Simulation summary

Calculations on the reaction of Ga(C2H5)2(NH2) with NH3 to form Ga(C2H5)(NH2)2 and C2H6 in the gas phase with ωB97M-V//ωB97X-D3(BJ) yield a reaction enthalpy at 298 K of -54.8 kJ/mol, a Gibbs energy of reaction at 100 °C and 1 bar of -63.3 kJ/mol, a Gibbs energy of reaction at 200 °C and 1 bar of -66.0 kJ/mol, a Gibbs energy of reaction at 300 °C and 1 bar of -68.7 kJ/mol and a Gibbs energy of reaction at 400 °C and 1 bar of -71.5 kJ/mol.

With PBE0-D3(BJ)//ωB97X-D3(BJ), we obtain for the reaction of GeH3OCH3 with CH3OH to form GeH2(OCH3)2 and H2 in the gas phase a reaction enthalpy at 298 K of -30.3 kJ/mol.

Calculations on the formation of CpNiH and GeH3CH2CHCH2 from CpNi(allyl) and GeH4 by gas-phase ligand exchange with r2SCAN-D4//ωB97X-D3(BJ) (remark: not checked against measurements) yield a reaction enthalpy at 298 K of 152.7 kJ/mol.

With PW6B95-D3(BJ)//ωB97X-D3(BJ), we obtain for the gas-phase abstraction Ru(cymene)(chd) + CH3 → Ru(cyclo[C(C(CH3)2)CHCHC(CH3)CHCH])(chd) + CH4 (chd: 1,3-cyclohexadiene, cymene: p-cymene) (remark: the same calculation in ωB97M-V missed its lab check on transition metals' reaction enthalpies) a reaction enthalpy at 298 K of -84.2 kJ/mol.

Calculations on the reaction of Si(CH3)(NH2)3 with NH3 to form Si(NH2)4 and CH4 in the gas phase with PBE0-D3(BJ)//ωB97X-D3(BJ) yield a reaction enthalpy at 298 K of -68.9 kJ/mol.

With CCSD(T)//ωB97X-D3(BJ), we obtain for the gas-phase protolysis Ta(OH)3F2 + H2O → Ta(OH)4F + HF (remark: the same calculation in ωB97M-V missed its lab check on transition metals' reaction enthalpies) a reaction enthalpy at 298 K of 34.0 kJ/mol.

With ωB97M-V//ωB97X-D3(BJ), we obtain for the gas-phase ligand exchange SiHCl3 + SiF4 → SiHCl2F + SiClF3 (remark: not checked against measurements) a reaction enthalpy at 298 K of 3.6 kJ/mol, a Gibbs energy of reaction at 100 °C and 1 bar of -4.2 kJ/mol, a Gibbs energy of reaction at 200 °C and 1 bar of -6.4 kJ/mol, a Gibbs energy of reaction at 300 °C and 1 bar of -8.5 kJ/mol and a Gibbs energy of reaction at 400 °C and 1 bar of -10.7 kJ/mol.

With ωB97M-V//ωB97X-D3(BJ), we obtain for the ligand-exchange pathway from TiH3I + BH3 to TiH4 + BH2I in the gas phase (remark: not checked against measurements) a reaction enthalpy at 298 K of 117.1 kJ/mol, a Gibbs energy of reaction at 100 °C and 1 bar of 118.1 kJ/mol, a Gibbs energy of reaction at 200 °C and 1 bar of 118.5 kJ/mol, a Gibbs energy of reaction at 300 °C and 1 bar of 118.8 kJ/mol and a Gibbs energy of reaction at 400 °C and 1 bar of 119.0 kJ/mol.